DFT results

crystal & symmetry & case & theory & result \\
\hline
YLuSi2O7 & C2/m & - & PBEsol & effective mass of electrons 0.48 m_0 \\
As$_{2}$Bi$_{2}$Nb$_{3}$Ta & Cm & -3% biaxial strain parallel to (010) & PBEsol & maximum first-shell bond length around tantalum 2.857 angstrom; strain perpendicular to the (010) plane 3.359 % \\
Ca$_{3}$MnNiO$_{6}$ & R$\bar{3}$c & - & PBE+U & atomic volume 12 A^3/atom \\
CRu$_{3}$Zr & Pm$\bar{3}$m & P = 4 GPa & PBE & atomic volume 14 A^3/atom \\
Ag2CuGe & P3m1 & at 5 GPa & LDA & D(E) averaged from about 0.2 eV below to about 0.2 eV above E$_{F}$ 0.312 states/eV per atom \\
CuRbTe & P4/nmm & +1% biaxial strain parallel to (001), zero out-of-plane strain & PBE & calculated band gap 0.5 eV \\
Pt10In2CSe & Pmmm & - & optB88-vdW & D(E) averaged from about 0.4 eV below to about 0.4 eV above E$_{F}$ 0.407 states/eV per atom \\
Al$_{7}$Ga & P4/mmm & - & PBEsol & a-axis length 5.755 angstrom; cell length c 3.931 angstrom; calculated density 3.298 g/cm³; average nearest-neighbour interatomic distance 2.828 angstrom \\
NbS$_{2}$Se$_{2}$Ta & - & two-dimensional (2D) nanosheet, uniaxially strained by +2% along a shortest lattice vector & PBEsol & calculated band gap 0.0 eV \\
scandium(III) phosphate & I$\bar{4}$ & - & PET-OMAD-S (machine-learned potential) & wavenumber of the lowest-lying optical phonon at the Brillouin zone centre (negative if imaginary) 38.43 cm-1 \\
AlGaInP$_{3}$ & P3m1 & with the lattice vectors of InGaAlAs$_{3}$ & PBE & calculated smallest valence-to-conduction band gap at the same k-point 0.461 eV \\
CrN$_{3}$TiW & P3m1 & - & PET-OMat-S (machine-learned potential) & B$_{0}$ 274 GPa \\